Simulation summary

Task: estimate the HSE06 result for B_Mg–Na_Mg in rock-salt MgO (charge -1, spin 1/2, about Cs symmetry, nucleus: B with 3 O at 1.52 to 1.57 Å, 2 Mg at 2.53 Å and 1 Na at 2.56 Å, part of the defect and with the most spin) (remark: in a test radical the isotropic part was over 25% off the all-electron value).
Answer: isotropic component of the boron-11 hyperfine interaction 634 MHz and dipolar hyperfine coupling T of ¹¹B (A∥ = a_iso + 2T) 37.5 MHz

Task: estimate the r2SCAN on HSE06 geometries result for N_B–H_i in h-BN (at the measured lattice, charge -2, spin 1/2, about C1 symmetry, nucleus: B with 4 N at 1.48 to 1.51 Å, 1.5 Å from the atom with the most spin) (remark: in a test radical the isotropic part was over 25% off the all-electron value).
Answer: isotropic component of the boron-11 hyperfine interaction -14.6 MHz and dipolar hyperfine coupling T of ¹¹B (A∥ = a_iso + 2T) 2.25 MHz

Q: What does HSE06 give for B_Ga–Fe_Ga in α-GaN (charge +1, spin 3, about C1 symmetry, nucleus: B with 3 N at 1.52 to 1.53 Å, part of the defect, 3.16 Å from the atom with the most spin) (remark: a state with opposed spins is lower; not HSE06's ground state; in a test radical the isotropic part was over 25% off the all-electron value)?
A: The isotropic component of the boron-11 hyperfine interaction is 1.14 MHz and the dipolar hyperfine coupling T of ¹¹B (A∥ = a_iso + 2T) is 0.61 MHz.

Task: estimate the DD-PBE0 on HSE06 geometries result for B_C–Be_C in diamond (C) (charge 0, spin 1/2, about Cs symmetry, nucleus: B with 3 C at 1.53 to 1.54 Å and 1 Be at 2.03 Å, part of the defect, 2.82 Å from the atom with the most spin) (remark: probably depends on the cell's size).
Answer: isotropic component of the boron-11 hyperfine interaction -2.86 MHz, dipolar hyperfine coupling T of ¹¹B (A∥ = a_iso + 2T) 1.44 MHz, boron-11 quadrupole coupling constant (QCC) 4.97 MHz and Voronoi spin population of the atom 0.000 electrons

Task: estimate the DD-PBE0 on HSE06 geometries result for B on Si's site next to Mg on Si's site in β-Si3N4 [P63/m] (charge 0, spin 1/2, about C1 symmetry, nucleus: B with 3 N at 1.48 to 1.50 Å, part of the defect, 2.75 Å from the atom with the most spin).
Answer: isotropic component of the boron-11 hyperfine interaction 0.05 MHz, dipolar hyperfine coupling T of ¹¹B (A∥ = a_iso + 2T) 0.82 MHz, boron-11 quadrupole coupling constant (QCC) 3.41 MHz and Voronoi spin population of the atom -0.001 electrons

Q: What does r2SCAN on HSE06 geometries give for B on Ga's site next to a vacancy of Ga in zinc-blende GaAs [F-43m] (charge -2, spin 1/2, about Cs symmetry, nucleus: B with 4 As at 2.13 to 2.16 Å, part of the defect, 2.13 Å from the atom with the most spin) (remark: in a test radical the isotropic part was over 25% off the all-electron value)?
A: The isotropic component of the boron-11 hyperfine interaction is -6.79 MHz and the dipolar hyperfine coupling T of ¹¹B (A∥ = a_iso + 2T) is 1.22 MHz.

Q: What does r2SCAN on HSE06 geometries give for B_Si–P_Si in sinoite (Si2N2O) (charge -1, spin 1/2, about C1 symmetry, nucleus: B with 1 O at 1.47 Å and 3 N at 1.57 to 1.59 Å, part of the defect, 3.03 Å from the atom with the most spin) (remark: this charge is never the stable one; in a test radical the isotropic part was over 25% off the all-electron value)?
A: The isotropic component of the boron-11 hyperfine interaction is 79.5 MHz and the dipolar hyperfine coupling T of ¹¹B (A∥ = a_iso + 2T) is 6.52 MHz.

Q: What does HSE06 give for B_Si–Y_Hf in hafnon (HfSiO4) (charge -1, spin 1/2, about Cs symmetry, nucleus: B with 4 O at 1.46 to 1.49 Å, part of the defect, 1.48 Å from the atom with the most spin) (remark: in a test radical the isotropic part was over 25% off the all-electron value)?
A: The isotropic component of the boron-11 hyperfine interaction is -20.9 MHz and the dipolar hyperfine coupling T of ¹¹B (A∥ = a_iso + 2T) is -2.94 MHz.

Q: What does PBEsol on HSE06 geometries give for B_Al–Mg_Al in wurtzite AlN [P63mc, No. 186] (charge 0, spin 1/2, about Cs symmetry, nucleus: B with 3 N at 1.47 to 1.54 Å, part of the defect, 2.77 Å from the atom with the most spin)?
A: The isotropic component of the boron-11 hyperfine interaction is 1.17 MHz, the dipolar hyperfine coupling T of ¹¹B (A∥ = a_iso + 2T) is 0.61 MHz, the boron-11 quadrupole coupling constant (QCC) is 3.31 MHz and the Voronoi spin population of the atom is 0.003 electrons.

Task: estimate the DD-PBE0 on HSE06 geometries result for B_C–S_C in 4H-SiC [P63mc, No. 186] (4H polytype, charge 0, spin 1/2, on the hexagonal site of C and the quasi-cubic site of C, about C1 symmetry, nucleus: B with 4 Si at 1.87 to 1.92 Å, part of the defect, 4.82 Å from the atom with the most spin) (remark: probably depends on the cell's size).
Answer: isotropic component of the boron-11 hyperfine interaction 0.04 MHz, dipolar hyperfine coupling T of ¹¹B (A∥ = a_iso + 2T) 0.09 MHz, boron-11 quadrupole coupling constant (QCC) -0.19 MHz and Voronoi spin population of the atom 0.000 electrons